Calculated properties

Formula	Symmetry	System	measured	Theory	Remark	Result
Na2SrSnO4	P-6m2	-	-	DFT (PBE)	-	volume 16.5 Å³ per atom
orthorhombic SnGeSe2	Pmn2_1	biaxially strained by +0.8% in the (010) plane	-	WC	-	mean electron effective mass 0.29 electron masses
orthorhombic HfZrNb2N4	Pmm2	biaxially strained by -2% in the (001) plane	-	optB88-vdW	-	density of states within about 0.2 eV of the Fermi level 0.431 states/eV per atom
rhombohedral IGZO (InGaZnO4)	R3m	-	InGaZnO4 (amorphous): electron mass = 0.34 m_e	DFT (PBEsol)	-	mean electron effective mass 0.19 electron masses
monoclinic arsenic trisulfide (As2S3)	C2/m	at the lattice parameters of As2Se3	-	PBE+D3(BJ)	-	hole mass (harmonic mean over directions) 0.586 m_e
hexagonal Mo4AlC3	P6_3/mmc	+3% axial strain in the [11-20] direction	-	revTPSS	-	density of states within about 0.4 eV of the Fermi level 0.619 states/eV per atom
AuCuSn2	Pnnm	+1% uniaxial strain along [001]	-	DFT (PBE)	-	longest distance from Au to its first shell of neighbours 2.873 Å; mean transverse strain -0.358 %
hexagonal aluminum phosphide (AlP)	P-6m2	-	-	rev-vdW-DF2	-	elastic constant C13 27.20 GPa; elastic constant C33 21.75 GPa; elastic constant C44 10.19 GPa; Poisson's ratio (Hill average) 0.429
TiSiC2	P3m1	+1.5% biaxial strain in the (0001) plane, other dimensions held	-	DFT (PBEsol)	doubtful	mean electron effective mass 0.28 electron masses
hexagonal molybdenum mononitride (MoN)	P6_3/mmc	+2.4% axial strain in the [0001] direction	unstrained MoN (hexagonal): density = 9.18 g/cm³ (theoretical (full) density)	r2SCAN meta-GGA	-	lattice constant a 2.834 Å; lattice constant c 11.67 Å; density 8.995 g/cm³; mean distance to the nearest neighbour 2.170 Å; shortest distance from N to its first shell of neighbours 2.148 Å; longest distance from N to its first shell of neighbours 2.238 Å
monoclinic HfTaMoC3	C2/c	-	-	DFT (PBE)	-	lattice constant a 5.510 Å; lattice constant b 9.522 Å; lattice constant c 5.499 Å; density 12.00 g/cm³; mean distance to the nearest neighbour 2.219 Å; β of the conventional cell 109.5 °
cubic manganese disulfide (MnS2)	Pa-3	-2.25% axial strain in the [111] direction	-	MACE-MPA-0 (machine-learned potential)	-	volume 13.6 Å³ per atom
rhombohedral SrSiP	R3	-	-	DFT (PBEsol)	-	volume 22.8 Å³ per atom
L12 Ag3In	-	-	-	revPBE+D3(BJ)	-	lowest optical phonon at the zone centre (negative if imaginary) 108.7 cm⁻¹
trigonal germanium diselenide (GeSe2)	P-3m1	-	-	r2SCAN+rVV10	-	volume 23.1 Å³ per atom
tetragonal lead titanate	P4mm	+2.4% biaxial strain parallel to (001), zero out-of-plane strain	unstrained PbTiO3 (tetragonal, P4mm): highest zone-centre phonon = 794 cm⁻¹ (single crystal, A1(LO3) mode, Raman)	DFT (PBEsol)	without LO-TO splitting	highest zone-center phonon frequency 667 cm⁻¹